- a Ga dangling bond (backed by two Sb and one O) near the interface of Al2O3 on Ga-terminated GaSb(001), 0.2 Å into the GaSb from interface 1, the upper cation-terminated (001) face of GaSb against Al2O3, total charge +1, reaction: Ga-H + H on an anion → bare Ga + H2: DFT-r2SCAN (remark: one path at one site in one model; the reactants have a lower arrangement; only H's modes are counted, with one too many at the saddle; not checked against measurements) forward-barrier shift from zero-point motion with hydrogen -0.107 eV, ΔZPE of the forward barrier for D -0.076 eV, change in reverse barrier height due to zero-point energy, H case -0.019 eV, zero-point shift of the backward barrier, ²H -0.013 eV, ZPE correction to the reaction energy (H) -0.089 eV, reaction-energy shift from zero-point motion for ²H -0.063 eV
- the aqueous equilibrium [La(C2H4NO2)(H2O)8]²⁺ ⇌ [La(C2H4NO2)(OH)(H2O)7]⁺ + H⁺, ligand, in any protonation state: glycinate: PBE0-D3(BJ)/SMD//B3LYP-D4 with no outer waters and a literature proton hydration energy (remark: the same calculation in ωB97M-V/SMD missed its lab check; the method's mean absolute error on like measurements is 4.1 log units) pKa value at 25 °C 13.3
- Ge at the coincidence interface of Ru(0001) with Si-terminated 3C-SiC(111), most stable site, one solute atom per 0.76 nm², matched at 4:3 surface cells, rotated by 30°, SiC strained by 1.4% and 1.4%: DFT-r2SCAN (remark: an idealized interface, with no sites tried inside the SiC) minimum Ge-Ru distance from the solute 2.57 Å, minimum Ge-C distance from the solute 2.99 Å, minimum Ge-Si distance from the solute 3.05 Å, Q<sub>Bader</sub>(Ge solute) 0.23 e, Hirshfeld spin moment of the Ge solute 0.00 Bohr magnetons, atomic volume of the Ge solute (Voronoi) 14.5 Å3
- Ga vacancy near the interface between SiO<sub>2</sub> and GaN(1-100), d = 4.3 Å from interface 2 into GaN, NN: 4 N: TASK (remark: one site in one model; the defect moves or rebonds away from this site; not converged with the cell's size; the same calculation in HSE06 missed its lab check) thermodynamic charge transition level ε(+3/0) referenced to the GaN valence band maximum 0.44 eV
- SiO<sub>2</sub>(101) (α-cristobalite, single SiOH: 4.9 nm⁻²), surface O atom (bonded to H and Si, and to Fe of the adsorbate; level with the adsorbate-free surface's top heavy atom) beside the adsorbed product of the step O-Fe(C5H5)* + O3 → O-Fe(C5H5O3)* (earlier: FeCp2 binds at O-H and loses Cp as CpH), θ = 0.61 nm⁻²: r²SCAN ΔSCF on r²SCAN+rVV10 geometries (remark: its lab check passed, but had no case like this; the product may have lower forms; less sure, as electrons probably drifted into a level that the hole pulls down) O 1s binding energy (referenced to the vacuum level of the adsorbate-free surface, calibrated to one measured line) 539.36 eV, O 1s relative binding energy (substrate line set to zero) 1.39 eV, O 1s core-level shift from the substrate line (final-state part only) 0.11 eV
- CHCHCCHCH* → CHCHCCHC* + H* step on a η2-CuAl(001) slab with Al/Cu termination, Miller indices referred to axes b < c < a: RPBE//rev-vdW-DF2 (remark: not checked against measurements) surface reaction energy ΔE, each adsorbate in its own cell 1.19 eV
- Ti2AlN (space group P63/mmc), Cr migration by the vacancy mechanism, on Al's site, paired with a vacancy of Al: optB86b-vdW on r²SCAN geometries (remark: the same calculation in r2SCAN missed its lab check; diffusion in real samples may be far faster) Q with thermal equilibrium vacancies (relative to bulk Al) 3.97 eV
- isolated Al adatom on the bare TiC(100) surface: r²SCAN+rVV10 nearest-neighbor C distance at the lowest-energy site 1.98 Å, adatom height at the lowest-energy site, relative to the outermost atom of the clean surface 2.09 Å, q<sub>Bader</sub> at the most stable adsorption site 0.75 e, magnitude of the adatom's Hirshfeld magnetic moment (spin only) at the lowest-energy site 0.00 Bohr magnetons